DFT results

formula & case & functional & remark & result \\
\hline
hexagonal gallium nitride & substitutional platinum impurity at the gallium site (PtGa), 1 × 10^20 defects per cm^3, each with charge -1 and 2 unpaired electrons, no phonon scattering by free carriers & PBEsol (partly with r2SCAN force constants) + T-matrix and Boltzmann transport & the same calculation in r2SCAN missed its lab check on dopants that give free carriers; the defect's scattering is probably a little low; leaves out scattering by the defect's spin or reorientation & mean phonon-defect scattering rate (1 THz) 12 ns⁻¹; mean phonon-defect scattering rate (1.5 THz) 270 ns⁻¹; mean phonon-defect scattering rate (2 THz) 34 ns⁻¹; mean phonon-defect scattering rate (3 THz) 75 ns⁻¹; mean phonon-defect scattering rate (4 THz) 90 ns⁻¹; mean phonon-defect scattering rate (6 THz) 72 ns⁻¹ \\
4H-silicon carbide & substitutional titanium impurity at the carbon site (TiC), 4H polytype, C(h) site, +1 charge state, 1 unpaired electron, off-site Ti akin to an interstitial adjacent to a vacancy, 1×10^20 cm⁻³ defects, no phonon–carrier scattering & HSE06 (partly with r2SCAN force constants) + T-matrix and Boltzmann transport & the same calculation in r2SCAN missed its lab check on dopants that give free carriers; the defect's scattering is probably a little low; leaves out scattering by the defect's spin or reorientation; from a small supercell, whose images affect the defect strongly & mean phonon-defect scattering rate (2 THz) 0.56 ns⁻¹; mean phonon-defect scattering rate (3 THz) 3.6 ns⁻¹; mean phonon-defect scattering rate (4 THz) 20 ns⁻¹; mean phonon-defect scattering rate (6 THz) 130 ns⁻¹; mean phonon-defect scattering rate (8 THz) 230 ns⁻¹; mean phonon-defect scattering rate (12 THz) 190 ns⁻¹ \\